Computed values

At the r2SCAN level, an O vacancy in amorphous In-Ga-Zn oxide (In:Ga:Zn = 1:3:6) (154-atom sample no. 5) (remark: a learned potential made the glass; not checked against measurements) shows a long-range E_m from the lowest-energy site in the +2 charge state of 1.58 eV.

According to DD-PBE0, oxygen vacancy in 3:1:1 amorphous In-Ga-Zn oxide (In:Ga:Zn cation ratio) (168-atom sample no. 5) (remark: a learned potential made the glass; not checked against measurements; corrected for the glass's own relaxation) has a long-range E_m from the lowest-energy site in the +2 charge state of 0.92 eV.

According to HSE06 (relaxed in HSE06), hydrogen interstitial defect in amorphous In-Ga-Zn oxide of metal composition In:Ga:Zn = 5:1:6 (162-atom sample no. 5) (remark: a learned potential made the glass; the activation energy is too high, to judge by measurements) has a long-range E_m from the lowest-energy site in the +1 charge state of 1.09 eV.

At the r2SCAN level, an O vacancy in amorphous Ga-Zn oxide (Ga:Zn = 5:1) (174-atom sample no. 6) (remark: a learned potential made the glass; not checked against measurements) shows a long-range E_m from the lowest-energy site in the +2 charge state of 1.84 eV.